DFT results

At the r2SCAN meta-GGA level, Cu_Pt in B20 PtAl (space group #198) (sublattice concentration 1/16) shows an electronic DOS in a window of about ±0.4 eV centered on the Fermi energy of 0.117 states/eV per atom.

At the TM level, Sc2Pt3IrGe4 (space group #21) shows an electronic DOS in a window of about ±0.4 eV centered on the Fermi energy of 0.447 states/eV per atom.

According to HSE06 hybrid DFT, AgGa7 (space group #225) (remark: doubtful) has an electronic DOS in a window of about ±0.4 eV centered on the Fermi energy of 0.366 states/eV per atom.

At the r2SCAN+D3(BJ)-ATM level, a neutral N vacancy in SrLa2InN (space group P4/mmm) (30-atom cell) shows an electronic DOS in a window of about ±0.4 eV centered on the Fermi energy of 0.553 states/eV per atom.

At the HSE06 hybrid DFT level, Va_Sn⁰ in NiSn2 (space group #225) (24-site supercell) (remark: doubtful) shows an electronic DOS in a window of about ±0.4 eV centered on the Fermi energy of 0.350 states/eV per atom.

According to BEEF-vdW, Ti_Sc (11-fold site) in Sc4Pt2Zn (space group #166) (sublattice concentration 1/16) has an electronic DOS in a window of about ±0.4 eV centered on the Fermi energy of 0.863 states/eV per atom.

At the WC level, Pt_Cu in Cu3Au-type PdCu3 (sublattice concentration 1/24) shows an electronic DOS in a window of about ±0.4 eV centered on the Fermi energy of 0.446 states/eV per atom.

At the r2SCAN meta-GGA level, Y2Sn3Sb (space group I41/amd) shows an electronic DOS in a window of about ±0.4 eV centered on the Fermi energy of 0.346 states/eV per atom.

According to DFT-LDA, Pd_Au in BaAuSn3 (space group #107) (sublattice concentration 1/5) has an electronic DOS in a window of about ±0.4 eV centered on the Fermi energy of 0.323 states/eV per atom.

According to DFT (PBEsol), Sb substituting for Fe in Cu3FeS4 (space group I-42m) (1 in 4) has an electronic DOS in a window of about ±0.4 eV centered on the Fermi energy of 0.536 states/eV per atom, a near-E_F spin polarization of 17.20 %, a total magnetic moment per cell of 8.745 μ_B and a largest on-site spin moment of 2.579 μ_B.

At the r2SCAN meta-GGA level, SrPt5Sb (space group #2) shows an electronic DOS in a window of about ±0.4 eV centered on the Fermi energy of 0.597 states/eV per atom.

According to DFT (PBEsol), Zn_Fe⁰ in Fe2ZnAl (space group #123) (32-site supercell) has an electronic DOS in a window of about ±0.4 eV centered on the Fermi energy of 0.724 states/eV per atom, a near-E_F spin polarization of -56.32 % and a largest on-site spin moment of 2.147 μ_B.

According to optB88-vdW, β-ditantalum nitride has an electronic DOS in a window of about ±0.4 eV centered on the Fermi energy of 0.381 states/eV per atom.

According to HSE06 hybrid DFT, Pb_Sb (next to 1 Au, 2 Pd and 1 Sb) in Pd3AuSb8 (space group #148) (sublattice concentration 1/16) has an electronic DOS in a window of about ±0.4 eV centered on the Fermi energy of 0.276 states/eV per atom.

According to r2SCAN+rVV10, Ti_Pd in TaPd2 (space group #71) (sublattice concentration 1/18) has an electronic DOS in a window of about ±0.4 eV centered on the Fermi energy of 0.638 states/eV per atom.

At the MS-B86bl level, Hf_Zr (site 1 of 2) in Zr4C2SbS (space group #187) (sublattice concentration 1/16) shows an electronic DOS in a window of about ±0.4 eV centered on the Fermi energy of 0.370 states/eV per atom.